First-principles data

1. OH-terminated α-cristobalite SiO2(101) with 4.9 single Si-OH groups per nm², band of the O-H stretch of OH bonded to Si (2 modes per cell) at the reacting site after the step Hf-O-H* + HfCl4 → Hf-O-HfCl3* + HCl (earlier: HfCl4 binds at O-H and loses Cl as HCl, then H2O replaces the grafted group's Cl with OH, releasing HCl (three times)), 1.6 nm² per periodic cell: r2SCAN+rVV10 (remark: such values missed their lab check in r2SCAN+rVV10; the product may have lower forms) intensity-weighted harmonic frequency ΣI_iω_i/ΣI_i 3795 cm⁻¹, anharmonic vibrational frequency in the Morse approximation 3606 cm⁻¹, harmonic frequency with H replaced by D 2764 cm⁻¹
2. InGaZnO4 (space group P2/m), N on O's site next to a vacancy of In, Ga and Zn ordered in rows, charge -1, spin 1/2, on the In site with 6 O at a mean 2.19 Å and the O site with 1 Ga and 3 In at a mean 2.15 Å, about C1 symmetry, nucleus: Zn with 4 O at 1.93 to 2.10 Å, 2.92 Å from the atom with the most spin: r2SCAN on HSE06 geometries (remark: this charge is never the stable one) ⁶⁷Zn quadrupolar coupling constant CQ 20.4 MHz, Voronoi spin population of the atom 0.001 electrons
3. monoclinic zirconium(IV) oxide, migration of the Pd interstitial, path: the lowest for long-range travel within one plane, charge +2: GGA-PBEsol (remark: not checked against measurements) ΔP_min, lowest principal value of the transition-state elastic dipole tensor less the orientational average of the ground-state one (P > 0 for expansion) -3.8 eV, second-largest eigenvalue of the migration dipole tensor P_sad − ⟨Pgs⟩, ground state averaged over its orientations, positive sign for dilation 11.3 eV, maximum eigenvalue of the elastic dipole difference P_saddle − ⟨Pgs⟩, with ⟨ ⟩ the average over orientations (positive = expansive) 28.8 eV
4. adsorbate-free Ge(100) with buckled Ge-Ge dimers in a p(2×2) arrangement, F atom (bonded to C; F-C 1.37 Å; one of 4 alike) of intact adsorbed hexafluorobutadiene, 0.78 nm⁻² coverage: r2SCAN+rVV10 vertical position with respect to the top non-H surface atom prior to adsorption 2.0 Å
5. amorphous InGaZnO_x (In/Ga/Zn molar ratio 3/2/1), O atom (bonded to 2 In, 1 Ga and 1 Zn; 3.10 Å from the defect) at interstitial H (charge +1; as a hydroxyl; nearest metals Ga at 2.5 Å, In at 2.6 Å, In at 2.7 Å, In at 2.8 Å and In at 2.8 Å): r2SCAN meta-GGA (remark: such values missed their lab check; a learned potential made the glass) C_Q (e²qQ/h) of ¹⁷O 2.49 MHz, quadrupolar asymmetry parameter ηQ 0.88
6. SrO:Be (rock salt, 1 Be_Sr in 16 f.u.), no external stress: DFT-LDA (remark: not checked against measurements) E − [0.937 E(rs-SrO) + 0.063 E(wz-BeO)] 124.8 meV per formula unit
7. Zn-Se bond breaking by HF(aq) in ZnSe modeled as a Zn(OH)(H2O)2-SeH cluster, with 3 extra explicit water molecules and 1 M etchant, route where the new group first attaches to the metal: PBE0-D3(BJ)/SMD//B3LYP-D4 (remark: this method missed its lab check; the metal has fewer neighbors than in many solids, so may react far more easily than its film; the metal may hold too few waters; ωB97M-V's barriers on metals are below measured ones) largest free energy barrier at 25 °C measured from the reactants or any preceding minimum 59.1 kJ mol⁻¹, log10 of the per-bond transition state theory rate in s⁻¹ at 25 °C in 1 M etchant 2.4
8. Si(111), with one OH on each top Si atom, ordered monolayer of the aminosilane C22H49NSi (O-H* + R-SiMe2(NMe2) → O-SiMe2R* + HNMe2, R = octadecyl): r2SCAN+rVV10 on rev-vdW-DF2 geometries (remark: not checked against measurements; a small difference, which magnifies errors) differential reaction energy per molecule from 2.23 to 2.61 molecules/nm² (negative = favorable) -2.7 eV, differential reaction energy per molecule from 2.61 to 3.13 molecules/nm² (negative = favorable) 0.0 eV
9. 4H-carborundum (space group P63mc), S dopant on a C site complexed with a C self-interstitial, hexagonal C site, spin moment 1 μB in charge state +1 and 0 μB in charge state 0, metastable in charge state +1: HSE06 hybrid DFT (remark: it has rearranged away from the named sites) total mass-weighted distortion ΔQ (+1/0) 1.13 amu^½ Å, peak atomic displacement for the +1/0 charge-state pair 0.12 Å
10. ordered Mg0.5Zn0.5O (space group Pmc21), Re dopant on a Zn site, ordered alloy: HSE06 hybrid DFT (remark: spin-orbit coupling matters here, and is left out; less sure for a partly filled d or f shell; a charge may not be stable; the host's gap may be too narrow) (4+/3+) charge transition level above the VBM 0.07 eV, (4+/3+) charge transition level below the CBM 3.80 eV, (2+/1+) charge transition level above the VBM 3.24 eV, (2+/1+) charge transition level below the CBM 0.63 eV, (1+/0) charge transition level above the VBM 3.34 eV, (1+/0) charge transition level below the CBM 0.52 eV
11. reaction MoH2(cyclo[CCHCHCHCH])(Cp)* → MoH2(Cp)* + cyclo[CCHCHCHCH]* on Mo/N-terminated β-Mo2N(001): harmonic transition-state theory on RPBE//rev-vdW-DF2 log10 kb (s⁻¹ per site, unit coverages) at 300 °C 8.3
12. cubic boron monoarsenide (space group F-43m), H interstitial defect, net magnetization 1 μB (q = 0), 0 μB (q = -1), metastable geometry for q = -1: DD-r2SCAN (remark: such values missed their lab check) vertical PL energy, conduction band electron captured by the defect at q = 0 0.21 eV, E_opt (vertical), electron photoionization to the conduction band from charge -1 0.51 eV, vertical emission energy for recombination of a valence band hole with the defect in charge state -1 1.38 eV, E_opt (vertical), hole photoionization to the valence band from charge 0 1.67 eV